Calculated properties

beryllium and titanium co-doped AlN, hexagonal BN-like polymorph with planarity enforced, 4.17% and 4.17% of cation sites respectively, zero pressure, one Al44Be2Ti2N48 SQS | r2SCAN meta-GGA (remark: not checked against measurements) | unit-cell edge length a 3.284 angstrom | c lattice parameter 4.162 angstrom
perovskite-phase BaZrO3 with Ba and O vacancies (1 and 1, respectively, per 8 formula units), most favourable arrangement found, vanishing stress tensor, Amm2, pseudocubic setting with a ≤ b ≤ c | GGA-PBEsol (remark: not checked against measurements) | unit-cell edge length a 4.156 angstrom | b 4.156 angstrom | unit cell parameter c 4.191 angstrom | V per formula unit 72.40 Å³ | mean octahedron–anion–octahedron bond angle 170.0 deg | maximum absolute deviation of the lattice angles α, β, γ from 90° 0.2 deg
rock salt ZnO with Ca on 16.7% of the cation sites, stress-free, one quasi-random Zn40Ca8O48 cell | DFT-LDA (remark: not checked against measurements) | unit-cell edge length a 4.298 angstrom
layered hexagonal (held flat) ZnO with Ca on 8.33% of the cation sites, clamped to the wurtzite phase's (0001) plane at +3% biaxial strain, one quasi-random Zn44Ca4O48 cell | r2SCAN+rVV10 (remark: not checked against measurements) | unit-cell edge length a 3.369 angstrom | c lattice parameter 4.629 angstrom
Si/C co-doped Al0.67Sc0.33N (4.17% Si on metal sites, 4.17% C on anion sites) constrained to the flat-layered hexagonal geometry, zero pressure, one Al30Sc16Si2C2N46 SQS | r2SCAN meta-GGA (remark: not checked against measurements) | unit-cell edge length a 3.423 angstrom | c lattice parameter 4.321 angstrom
magnesium and tin co-doped GaN, hexagonal BN-like polymorph with planarity enforced, 25% and 25% of cation sites respectively, zero pressure, one Ga24Mg12Sn12N48 SQS | GGA-PBEsol (remark: not checked against measurements) | unit-cell edge length a 3.484 angstrom | c lattice parameter 4.628 angstrom
wurtzite Zn0.67Mg0.33O with Si on 4.17% of the cation sites and compensating vacancies on 4.17% of the cation sites, stress-free, one quasi-random Zn28Mg16Si2O48 cell | r2SCAN+rVV10 (remark: not checked against measurements) | unit-cell edge length a 3.233 angstrom | c lattice parameter 5.123 angstrom
layered hexagonal (held flat) GaN with Ca on 8.33% of the cation sites and Si on 8.33% of the cation sites, clamped to the wurtzite phase's (0001) plane at -2% biaxial strain, one quasi-random Ga40Ca4Si4N48 cell | r2SCAN meta-GGA (remark: not checked against measurements) | unit-cell edge length a 3.144 angstrom | c lattice parameter 5.583 angstrom
Zn0.67Mg0.33O with 12.5% cation-site Al doping compensated by 6.25% cation-site vacancies in the layered-hexagonal (h-BN-type) phase, layers held planar, zero pressure, one Zn23Mg16Al6O48 SQS | DFT-LDA (remark: not checked against measurements) | unit-cell edge length a 3.384 angstrom | c lattice parameter 4.219 angstrom
perovskite BaTiO3 with 1 La and 1 Li both substituting for Ba per 8 formula units, most stable configuration found, fully relaxed, P4mm symmetry, pseudocubic a ≤ b ≤ c | r2SCAN+rVV10 (remark: not checked against measurements) | unit-cell edge length a 3.937 angstrom | b 3.937 angstrom | unit cell parameter c 4.053 angstrom | V per formula unit 62.82 Å³ | mean octahedron–anion–octahedron bond angle 171.4 deg
perovskite-type KTaO3, (111) film at 0% biaxial strain, space group Pm-3m, pseudocubic axes a ≤ b ≤ c | DFT-LDA (remark: not checked against measurements) | unit-cell edge length a 3.957 angstrom | b 3.957 angstrom | unit cell parameter c 3.958 angstrom | V per formula unit 61.98 Å³ | mean octahedron–anion–octahedron bond angle 180.0 deg
layered hexagonal (held flat) BeO with Zn on 33.3% of the cation sites, stress-free, one quasi-random Be32Zn16O48 cell | DFT-LDA (remark: not checked against measurements) | unit-cell edge length a 2.889 angstrom | c lattice parameter 4.759 angstrom